Computed values

amorphous SiO2 with 4.1 OH per nm², surface O atom (bonded to H and Si, and to Ga of the adsorbate; donating an H bond to O; 0.1 Å below the adsorbate-free surface's top heavy atom) beside intact adsorbed GaCl3, coverage 0.69 per nm² / PBEsol ΔSCF on r2SCAN+rVV10 geometries (remark: its lab check passed, but had no case like this; one small patch, and a learned potential made the glass; the surface is metastable, as it has a lower form) / O 1s binding energy (referenced to the vacuum level of the adsorbate-free surface, calibrated to one measured line) 538.94 eV / O 1s CLS relative to the substrate component 0.78 eV